Simulation summary

[PET-OMat-S (machine-learned potential)] Co2VGe (Fm-3m): E_form = -0.2 eV/atom